## tetragonal MgF2, point defect Br_F
r²SCAN with HSE06 band edges results
zero-phonon line for electron capture in charge state +1: 7.11 eV
lattice relaxation energy for electron capture by the +1 charge state: 1.38 eV
mean phonon energy ħω for electron capture at q = +1: 58 meV
lower bound on the electron–phonon coupling strength (Huang–Rhys S) for electron capture at defect charge +1: 23.9
classical electron capture barrier for charge state +1: 5.97 eV
emission linewidth at room temperature for electron capture by the +1 charge state: 0.74 eV

## Ga3AlP4 [P-43m], K on Al's site, an ordered alloy
hybrid DFT (HSE06) results
ZPL (h⁺ capture at q = -2): 1.24 eV
E_rel (h⁺ capture at q = -2): 0.18 eV
mean energy of the phonons coupled to hole capture by a centre of charge -2: 30 meV
lower bound to the Huang-Rhys S factor for hole capture at a centre in charge state -2: 5.9
classical activation barrier to radiationless hole capture at a centre of charge -2: 1.61 eV
vertical emission energy for radiative hole capture by the -2 state: 1.06 eV

## MgZn7Se8 [F-43m], point defect Au_Mg, an ordered alloy
hybrid DFT (HSE06) results
zero-phonon line for electron capture in charge state 0: 1.54 eV
lattice relaxation energy for electron capture by the 0 charge state: 0.22 eV
mean phonon energy ħω for electron capture at q = 0: 24 meV
lower bound on the electron–phonon coupling strength (Huang–Rhys S) for electron capture at defect charge 0: 9.2
classical electron capture barrier for charge state 0: 1.96 eV
luminescence peak if a centre of charge 0 captures an electron radiatively: 1.32 eV

## zincblende CdTe, point defect Mo_Cd
DD-RSH-CAM results
ZPL (h⁺ capture at q = 0): 0.99 eV
E_rel (h⁺ capture at q = 0): 0.30 eV
mean energy of the phonons coupled to hole capture by a centre of charge 0: 14 meV
lower bound to the Huang-Rhys S factor for hole capture at a centre in charge state 0: 20.5
classical activation barrier to radiationless hole capture at a centre of charge 0: 0.41 eV
vertical emission energy for radiative hole capture by the 0 state: 0.69 eV

## GaAl3P4 [P-43m], point defect Re_Al, an ordered alloy
r²SCAN with HSE06 band edges results
zero-phonon line for electron capture in charge state +1: 1.36 eV
lattice relaxation energy for electron capture by the +1 charge state: 0.12 eV
emission linewidth at room temperature for electron capture by the +1 charge state: 0.18 eV

## galena (PbS) [Fm-3m], point defect Cr_i
r²SCAN+rVV10 with HSE06 band edges results
remark: a lower state may be missing; this method missed its lab check on levels
zero-phonon line for electron capture in charge state +2: 0.48 eV
lattice relaxation energy for electron capture by the +2 charge state: 0.33 eV
mean phonon energy ħω for electron capture at q = +2: 22 meV
lower bound on the electron–phonon coupling strength (Huang–Rhys S) for electron capture at defect charge +2: 15.4
classical electron capture barrier for charge state +2: 0.02 eV

## wurtzite CdSe [P63mc], Re on Cd's site
hybrid DFT (HSE06) results
zero-phonon line for electron capture in charge state +2: 0.91 eV
lattice relaxation energy for electron capture by the +2 charge state: 0.22 eV
mean phonon energy ħω for electron capture at q = +2: 22 meV
lower bound on the electron–phonon coupling strength (Huang–Rhys S) for electron capture at defect charge +2: 10.1
classical electron capture barrier for charge state +2: 0.54 eV
luminescence peak if a centre of charge +2 captures an electron radiatively: 0.69 eV

## BiSbTe3 [P2/m], point defect Ti_Sb, an ordered alloy
r²SCAN+rVV10 with HSE06 band edges results
remark: an unsure finite-size correction; this method missed its lab check on levels
ZPL (h⁺ capture at q = 0): 0.37 eV
E_rel (h⁺ capture at q = 0): 0.14 eV
mean energy of the phonons coupled to hole capture by a centre of charge 0: 14 meV
lower bound to the Huang-Rhys S factor for hole capture at a centre in charge state 0: 10.5
classical activation barrier to radiationless hole capture at a centre of charge 0: 0.09 eV
free-to-bound emission linewidth at room temperature (hole capture in charge state 0): 0.20 eV

## sphalerite (ZnS), point defect Au_Zn
hybrid DFT (HSE06) results
zero-phonon line for electron capture in charge state 0: 2.31 eV
lattice relaxation energy for electron capture by the 0 charge state: 0.28 eV
mean phonon energy ħω for electron capture at q = 0: 32 meV
classical electron capture barrier for charge state 0: 3.63 eV
luminescence peak if a centre of charge 0 captures an electron radiatively: 2.03 eV
emission linewidth at room temperature for electron capture by the 0 charge state: 0.30 eV

## Zn4SeS3 [P-43m], point defect Ar_i, an ordered alloy
r²SCAN with HSE06 band edges results
remark: the carriers may be the host's own; a lower state may be missing
zero-phonon line for electron capture in charge state +2: 1.92 eV
lattice relaxation energy for electron capture by the +2 charge state: 1.67 eV
mean phonon energy ħω for electron capture at q = +2: 27 meV
lower bound on the electron–phonon coupling strength (Huang–Rhys S) for electron capture at defect charge +2: 62.8
classical electron capture barrier for charge state +2: 0.01 eV

## tetragonal BaTiO3 [P4mm], interstitial Pt
DD-RSH-CAM results
remark: the perfect host is probably unstable at 0 K; a lower state may be missing; this method missed its lab check on levels
zero-phonon line for electron capture in charge state +3: 3.36 eV
lattice relaxation energy for electron capture by the +3 charge state: 1.07 eV
mean phonon energy ħω for electron capture at q = +3: 79 meV
lower bound on the electron–phonon coupling strength (Huang–Rhys S) for electron capture at defect charge +3: 13.6
classical electron capture barrier for charge state +3: 1.22 eV
luminescence peak if a centre of charge +3 captures an electron radiatively: 2.29 eV

## InAl3P4 [P-43m], point defect Bi_P, an ordered alloy
DD-RSH-CAM results
zero-phonon line for electron capture in charge state +1: 2.21 eV
lattice relaxation energy for electron capture by the +1 charge state: 0.28 eV
mean phonon energy ħω for electron capture at q = +1: 30 meV
lower bound on the electron–phonon coupling strength (Huang–Rhys S) for electron capture at defect charge +1: 9.2
classical electron capture barrier for charge state +1: 3.41 eV
luminescence peak if a centre of charge +1 captures an electron radiatively: 1.94 eV

## ordered inverse spinel Zn2SnO4 [P4122], point defect Mg_Sn
DD-RSH-CAM results
remark: the carriers may be the host's own; a charge may not be stable
zero-phonon line for electron capture in charge state +1: 2.51 eV
lattice relaxation energy for electron capture by the +1 charge state: 1.94 eV
mean phonon energy ħω for electron capture at q = +1: 100 meV
classical electron capture barrier for charge state +1: 0.04 eV

## MgZnSe2 [P-4m2], point defect Pt_i, an ordered alloy
DD-RSH-CAM results
remark: a lower state may be missing; a charge may not be stable; this method missed its lab check on levels
zero-phonon line for electron capture in charge state +1: 2.63 eV
lattice relaxation energy for electron capture by the +1 charge state: 0.73 eV
luminescence peak if a centre of charge +1 captures an electron radiatively: 1.90 eV
emission linewidth at room temperature for electron capture by the +1 charge state: 0.47 eV

## InAlP2 [P-4m2], point defect B_P
r²SCAN with HSE06 band edges results
zero-phonon line for electron capture in charge state -1: 1.15 eV
lattice relaxation energy for electron capture by the -1 charge state: 0.25 eV
mean phonon energy ħω for electron capture at q = -1: 37 meV
lower bound on the electron–phonon coupling strength (Huang–Rhys S) for electron capture at defect charge -1: 6.6
classical electron capture barrier for charge state -1: 0.84 eV
emission linewidth at room temperature for electron capture by the -1 charge state: 0.29 eV

## 1T-HfS2, point defect Pd_Hf
r²SCAN+rVV10 with HSE06 band edges results
remark: a lower state may be missing
ZPL (h⁺ capture at q = -1): 1.21 eV
E_rel (h⁺ capture at q = -1): 0.55 eV
mean energy of the phonons coupled to hole capture by a centre of charge -1: 26 meV
lower bound to the Huang-Rhys S factor for hole capture at a centre in charge state -1: 21.6
classical activation barrier to radiationless hole capture at a centre of charge -1: 0.20 eV
free-to-bound emission linewidth at room temperature (hole capture in charge state -1): 0.41 eV

## α-quartz GeO2, point defect Si_i
hybrid DFT (HSE06) results
remark: a lower state may be missing; a charge may not be stable; the guest may have taken a host atom's site; this method missed its lab check on levels
zero-phonon line for electron capture in charge state +3: 4.19 eV
lattice relaxation energy for electron capture by the +3 charge state: 1.40 eV
mean phonon energy ħω for electron capture at q = +3: 58 meV
lower bound on the electron–phonon coupling strength (Huang–Rhys S) for electron capture at defect charge +3: 24.1
classical electron capture barrier for charge state +3: 1.39 eV
luminescence peak if a centre of charge +3 captures an electron radiatively: 2.79 eV

## Si2CN4 [Aea2], point defect Pb_C
r²SCAN with HSE06 band edges results
zero-phonon line for electron capture in charge state 0: 3.13 eV
lattice relaxation energy for electron capture by the 0 charge state: 1.68 eV
emission linewidth at room temperature for electron capture by the 0 charge state: 0.81 eV

## α-Ge, point defect Nb_Ge
r²SCAN with HSE06 band edges results
remark: an unsure finite-size correction; this method missed its lab check on levels
zero-phonon line for electron capture in charge state 0: 0.60 eV

## ferroelectric LiTaO3 [R3c], point defect Fe_Li
DD-RSH-CAM results
remark: this method missed its lab check on levels
ZPL (h⁺ capture at q = +1): 4.25 eV
E_rel (h⁺ capture at q = +1): 1.18 eV
mean energy of the phonons coupled to hole capture by a centre of charge +1: 72 meV
lower bound to the Huang-Rhys S factor for hole capture at a centre in charge state +1: 16.6
classical activation barrier to radiationless hole capture at a centre of charge +1: 1.99 eV
vertical emission energy for radiative hole capture by the +1 state: 3.07 eV

## Al4Sb3As [P-43m], point defect Ru_Al, an ordered alloy
DD-RSH-CAM results
ZPL (h⁺ capture at q = -1): 0.98 eV
E_rel (h⁺ capture at q = -1): 0.15 eV
mean energy of the phonons coupled to hole capture by a centre of charge -1: 26 meV
lower bound to the Huang-Rhys S factor for hole capture at a centre in charge state -1: 6.0
classical activation barrier to radiationless hole capture at a centre of charge -1: 1.10 eV
vertical emission energy for radiative hole capture by the -1 state: 0.82 eV

## MgZn3Se4 [P-43m], point defect Sb_Zn, an ordered alloy
r²SCAN with HSE06 band edges results
ZPL (h⁺ capture at q = 0): 1.94 eV
E_rel (h⁺ capture at q = 0): 0.75 eV
mean energy of the phonons coupled to hole capture by a centre of charge 0: 15 meV
lower bound to the Huang-Rhys S factor for hole capture at a centre in charge state 0: 50.0
classical activation barrier to radiationless hole capture at a centre of charge 0: 0.48 eV
free-to-bound emission linewidth at room temperature (hole capture in charge state 0): 0.47 eV

## luzonite-type Ga3AlAs4, point defect Ba_Ga, an ordered alloy
hybrid DFT (HSE06) results
remark: not checked against measurements
zero-phonon line for electron capture in charge state 0: 1.01 eV
lattice relaxation energy for electron capture by the 0 charge state: 0.27 eV
mean phonon energy ħω for electron capture at q = 0: 16 meV
classical electron capture barrier for charge state 0: 0.50 eV
luminescence peak if a centre of charge 0 captures an electron radiatively: 0.74 eV
emission linewidth at room temperature for electron capture by the 0 charge state: 0.28 eV

## HfO2 [P42/nmc], point defect Co_i
hybrid DFT (HSE06) results
remark: a lower state may be missing; this method missed its lab check on levels
ZPL (h⁺ capture at q = +1): 3.30 eV
E_rel (h⁺ capture at q = +1): 1.08 eV
mean energy of the phonons coupled to hole capture by a centre of charge +1: 57 meV
lower bound to the Huang-Rhys S factor for hole capture at a centre in charge state +1: 18.9
classical activation barrier to radiationless hole capture at a centre of charge +1: 1.13 eV
vertical emission energy for radiative hole capture by the +1 state: 2.22 eV